{"compound": "orthorhombic CoTb6Te2", "space_group": "Pmc2_1, orthorhombic", "system": "(010) surface plane, Tb termination above Te", "method": "r²SCAN+rVV10", "isotropic part of the surface stress tensor (positive for tension) [N/m]": 0.1}
{"compound": "monoclinic Sn4Ni3", "space_group": "C2/m, monoclinic", "system": "(001) surface plane, Ni termination above Sn", "method": "r2SCAN meta-GGA", "isotropic part of the surface stress tensor (positive for tension) [N/m]": 1.0}
{"compound": "monoclinic Nb10LiO18", "space_group": "P2_1/c, monoclinic", "system": "(001) surface plane, a half layer of O termination above O, Nb, a half layer of O, Nb, 2 O, Nb, O, O, O, Nb, O, Nb, Li, Nb, O, Nb, O, O, O, Nb, 2 O, Nb and 2 O", "method": "r2SCAN meta-GGA", "isotropic part of the surface stress tensor (positive for tension) [N/m]": -1.3}
{"compound": "La3Os", "space_group": "Pnma", "system": "(001) surface, ending in Os over La", "method": "r2SCAN meta-GGA", "isotropic part of the surface stress tensor (positive for tension) [N/m]": -0.2}
{"compound": "orthorhombic RhY6Te2", "space_group": "Pnma, orthorhombic", "system": "(101) surface plane, Y termination above 2 Y", "method": "r²SCAN+rVV10", "isotropic part of the surface stress tensor (positive for tension) [N/m]": 1.3}
{"compound": "monoclinic AgRuS2O8", "space_group": "C2/m, monoclinic", "system": "(10-1) surface plane, O termination above 3 O", "method": "r2SCAN meta-GGA", "isotropic part of the surface stress tensor (positive for tension) [N/m]": 0.9}
{"compound": "orthorhombic CuSmSrS3", "space_group": "Pnma, orthorhombic", "system": "(001) surface plane, a half layer of Sr termination above S", "method": "r2SCAN meta-GGA", "remark": "4f levels left out", "isotropic part of the surface stress tensor (positive for tension) [N/m]": -0.4}
{"compound": "orthorhombic In4PtSr", "space_group": "Cmcm, orthorhombic", "system": "(112) surface plane, In termination above Pt", "method": "r2SCAN meta-GGA", "isotropic part of the surface stress tensor (positive for tension) [N/m]": 0.7}
{"compound": "theta-Ni2Si", "space_group": "P6_3/mmc, hexagonal", "system": "(11-20) surface plane, Ni2Si termination above Ni2Si", "method": "r2SCAN meta-GGA", "isotropic part of the surface stress tensor (positive for tension) [N/m]": 5.1}
{"compound": "B2 GaRh", "space_group": "Pm-3m, cubic", "system": "(100) surface plane, a half layer of Ga termination above Rh", "method": "r2SCAN meta-GGA", "isotropic part of the surface stress tensor (positive for tension) [N/m]": 2.0}
{"compound": "trigonal Ir2Ru", "space_group": "P-3m1, trigonal", "system": "(01-11) surface plane, Ir2Ru termination above Ir2Ru", "method": "r2SCAN meta-GGA", "isotropic part of the surface stress tensor (positive for tension) [N/m]": 4.0}
{"compound": "ThSb", "space_group": "Fm-3m", "system": "(111) surface, ending in half a plane of Th over Sb", "method": "r²SCAN+rVV10", "isotropic part of the surface stress tensor (positive for tension) [N/m]": 0.1}